Computed values

Crystal, Symmetry, System, Functional, Remark, Result
PdCuIn4, I422, "(100) surface, 6.6 Å film", r2SCAN+SOC, doubtful, density of states within about 0.2 eV of the Fermi energy 0.426 states/eV per atom
hexagonal LaZnAsN(11-20), P6_3mc, 4.0 Å slab, LDA, -, density of states within about 0.2 eV of the Fermi energy 0.934 states/eV per atom
Sc4InC2S, P-6m2, -, HISS, -, density of states within about 0.2 eV of the Fermi energy 0.079 states/eV per atom
LaScP2, -, "(11-20) slab, ~12 Å thick, indexed on the ordered crystal's axes, outermost La replaced by Lu", HSE06, -, density of states within about 0.2 eV of the Fermi energy 0.121 states/eV per atom
D019 WIr3(10-11), -, 6.4 Å slab, r2SCAN, doubtful, density of states within about 0.2 eV of the Fermi energy 0.863 states/eV per atom
hexagonal CaScB4(11-20), P6/mmm, 9.5 Å slab, optB86b-vdW, -, density of states within about 0.2 eV of the Fermi energy 0.248 states/eV per atom
SnSi3C, Imm2, -, r2SCAN+SOC, -, density of states within about 0.2 eV of the Fermi energy 0.058 states/eV per atom
CaMgYZn, -, "(110) slab, around 10 Å in thickness", vdW-DF3-opt1, doubtful, density of states within about 0.2 eV of the Fermi energy 0.839 states/eV per atom
hexagonal HfZr2(10-10), P6/mmm, 8.6 Å slab, r2SCAN, -, density of states within about 0.2 eV of the Fermi energy 1.189 states/eV per atom
YCo2Si2, I4/mmm, -, LDA, -, density of states within about 0.2 eV of the Fermi energy 0.620 states/eV per atom
MoNiCu, P-6m2, -, r2SCAN, -, density of states within about 0.2 eV of the Fermi energy 0.391 states/eV per atom; ⟨vF⟩ 4.528 10⁵ m/s
tetragonal NbPd(101), P4/mmm, 6.9 Å slab, SCAN+rVV10, doubtful, density of states within about 0.2 eV of the Fermi energy 0.992 states/eV per atom
Mg6Pd2Cu, P-3m1, "(11-20) surface, 4.6 Å film", HSE12s, -, density of states within about 0.2 eV of the Fermi energy 0.463 states/eV per atom
Ti2Al3, -, "(100) slab, slab thickness ca. 8 Å, Miller indices {110} referred to the underlying cubic lattice", HSE06, -, density of states within about 0.2 eV of the Fermi energy 0.458 states/eV per atom
monoclinic Pt3S2Se2Te2(001), C2/m, 17.4 Å slab, HSE06, -, density of states within about 0.2 eV of the Fermi energy 0.230 states/eV per atom
orthorhombic TiTaPtAl3(110), Amm2, 8.2 Å slab, r2SCAN, -, density of states within about 0.2 eV of the Fermi energy 0.602 states/eV per atom
trigonal Cr2Mn(0001), P-3m1, 12.2 Å slab, PBEsol, doubtful, density of states within about 0.2 eV of the Fermi energy 1.329 states/eV per atom
Ni6Zn2C, Fm-3m, "(111) surface, 4.2 Å film", HSE06, -, density of states within about 0.2 eV of the Fermi energy 0.308 states/eV per atom
hexagonal CaMg3Cu3(0001), P6_3/m, 4.2 Å slab, PBEsol, doubtful, density of states within about 0.2 eV of the Fermi energy 0.452 states/eV per atom
Nb5Pd4As4, -, "(110) slab, thickness ~7 Å, Pt replacing the outermost Pd atoms", HSE06, -, density of states within about 0.2 eV of the Fermi energy 0.347 states/eV per atom
tetragonal TiPd3(100), I4/mmm, 3.9 Å slab, r2SCAN, -, density of states within about 0.2 eV of the Fermi energy 1.018 states/eV per atom
cubic ZrPtPdIn, F-43m, -, r2SCAN, -, density of states within about 0.2 eV of the Fermi energy 0.599 states/eV per atom; ⟨vF⟩ 4.703 10⁵ m/s
orthorhombic Y3Sn7, Cmmm, -, MVS, -, density of states within about 0.2 eV of the Fermi energy 0.349 states/eV per atom
hexagonal YHfPt4Ga2(11-20), P-6m2, 8.6 Å slab, HSE06, -, density of states within about 0.2 eV of the Fermi energy 0.471 states/eV per atom